Calculated properties

harmonic transition-state theory on rev-vdW-DF2 run on hydrogen transfer to the surface (SiH4* → SiH3* + H*) on Si-terminated C54-TiSi2(111) with an initial Cl adatom density of 10.3 nm⁻², supercell area of 1.36 nm² (remark: this method missed its lab check on clean surfaces' barriers; the layer has a lower arrangement that the search missed; the surface itself rearranges; counts from the reactant's rearranged layer; the top may be too high, as its layer is in a higher form than the reactant's; may include a further rebuilding of the surface) finished: log10 of the reactive uptake coefficient at 300 °C, excluding site blocking by the layer = -10.1
harmonic transition-state theory on r2SCAN+rVV10//rev-vdW-DF2 run on surface decomposition of SiH2I2* to SiH2I* + I* on the Si termination of NbSi2(10-12) (remark: the same calculation in rev-vdW-DF2 missed its lab check on barriers; it probably has a faster way to split) finished: log10 of the reaction probability per gas-surface collision at 300 °C = 0.0
harmonic transition-state theory on rev-vdW-DF2 run on reaction Ir(MeCp)(chd)* → Ir(cyclo[C(CH2)CHCHCHCH])(chd)* + H* on Ir(111) precovered with 7.4 O per nm², 1.61 nm² cell, chd: 1,3-cyclohexadiene (remark: this method missed its lab check on clean surfaces' barriers; the barrier may be too high, as the path starts above the reactants' lowest state; any barrier to entering the layer is left out; may be too fast, as any rise to the separated fragments isn't counted) finished: log10 of the reactive uptake coefficient at 300 °C, excluding site blocking by the layer = -5.2
harmonic transition-state theory on rev-vdW-DF2 run on the reaction HCl* → Cl* + H* on Si-terminated CoSi2(111) precovered with 8.1 Cl per nm², 1.12 nm² cell (remark: this method missed its lab check on clean surfaces' barriers; the barrier may be too high, as the path starts above the reactants' lowest state; the surface itself rearranges) finished: log10 of the reactive uptake coefficient at 300 °C, excluding site blocking by the layer = -16.7
harmonic transition-state theory on optB88-vdW//rev-vdW-DF2 run on the reaction Si2H6* → 2 SiH3* on Mo(110) precovered with 8.0 O per nm², 1.12 nm² cell (remark: the same calculation in rev-vdW-DF2 missed its lab check on clean surfaces' barriers; the layer rearranges into a higher form than its reference, and a lower one may exist) finished: log10 of the reactive uptake coefficient at 300 °C, excluding site blocking by the layer = 0.0
harmonic transition-state theory on rev-vdW-DF2 run on reaction AlH3(N(CH3)3)* → AlH2(N(CH3)3)* + H* on Al-terminated θ-CuAl2(001) precovered with 21.9 Cu per nm², supercell area of 1.46 nm² (remark: this method missed its lab check on clean surfaces' barriers; the layer has a lower arrangement that the search missed; the barrier may be far too high, as the path may not begin at the reactant's lowest pose; the surface itself rearranges; counts from the reactant's rearranged layer; the top may be too high, as its layer is in a higher form than the reactant's; the layer is metastable; may be too fast, as any rise to the separated fragments isn't counted) finished: log10 of the reaction probability per gas-surface collision at 300 °C = 0.0
harmonic transition-state theory on rev-vdW-DF2 run on reaction Ru(dmbd)(CO)3* → Ru(dmbd)(CO)2* + CO* on Ru(0001) precovered with 7.5 O per nm², 1.59 nm² cell, dmbd: 2,3-dimethylbutadiene (remark: this method missed its lab check on clean surfaces' barriers; may be too fast, as any rise to the separated fragments isn't counted) finished: log10 of the reactive uptake coefficient at 300 °C, excluding site blocking by the layer = 0.0
harmonic transition-state theory on RPBE//rev-vdW-DF2 run on splitting of RhCl(CO)2* into RhCl(CO)* and CO* on the (111) face of rhodium with preadsorbed chlorine at 6.0 × 10¹⁴ cm⁻², supercell area of 1.01 nm² (remark: any barrier to entering the layer is left out; may be too fast, as any rise to the separated fragments isn't counted) finished: log10 of the reactive uptake coefficient at 300 °C, excluding site blocking by the layer = -6.2
harmonic transition-state theory on RPBE//rev-vdW-DF2 run on surface dissociation step Si2Cl6* + * → SiCl2SiCl3* + Cl* on Co/Si-terminated CoSi(100) finished: log10 of the reaction probability per gas-surface collision at 300 °C = -7.4
harmonic transition-state theory on rev-vdW-DF2 run on elementary reaction MoO2Cl2* → MoO2Cl* + Cl* on Si-terminated MoSi2(112) (tetragonal phase) at a preadsorbed Si coverage of 16.9 nm⁻², supercell area of 1.24 nm² (remark: this method missed its lab check on clean surfaces' barriers; the layer has a lower arrangement that the search missed; the surface itself rearranges; counts from the reactant's rearranged layer; may be too fast, as any rise to the separated fragments isn't counted) finished: log10 of the reaction probability per gas-surface collision at 300 °C = 0.0
harmonic transition-state theory on RPBE//rev-vdW-DF2 run on surface decomposition of SiI3CH3* to SiI2CH3* + I* on the Si termination of TaSi2(10-12) finished: log10 of the reaction probability per gas-surface collision at 300 °C = -11.9
harmonic transition-state theory on r2SCAN+rVV10//rev-vdW-DF2 run on reaction AlH3(N(CH3)3)* → AlH3* + N(CH3)3* on Al/Ni-terminated NiAl(110) precovered with 22.4 Ni per nm², supercell area of 0.94 nm² (remark: the same calculation in rev-vdW-DF2 missed its lab check on clean surfaces' barriers; the barrier may be far too high, as the path may not begin at the reactant's lowest pose; may include the slab's own magnetism; only an estimate, as no saddle converged; may be too fast, as any rise to the separated fragments isn't counted) finished: log10 of the reaction probability per gas-surface collision at 300 °C = 0.0
harmonic transition-state theory on r2SCAN+rVV10//rev-vdW-DF2 run on splitting of Al(C2H5)3* into Al(C2H5)2* and C2H5* on the aluminum-terminated (100) face of RuAl already carrying 15.8 adsorbed oxygen atoms per square nanometer, supercell area of 1.07 nm² (remark: the same calculation in rev-vdW-DF2 missed its lab check on clean surfaces' barriers; the surface itself rearranges; may include a further rebuilding of the surface; may be too fast, as any rise to the separated fragments isn't counted) finished: log10 of the reactive uptake coefficient at 300 °C, excluding site blocking by the layer = 0.0
harmonic transition-state theory on optB88-vdW//rev-vdW-DF2 run on Si3H8* → SiH3SiHSiH3* + H* on Ru/Si-terminated RuSi(110) with the CsCl structure (remark: the same calculation in rev-vdW-DF2 missed its lab check on barriers; the surface itself rearranges; it probably has a faster way to split) finished: log10 of the reaction probability per gas-surface collision at 300 °C = 0.0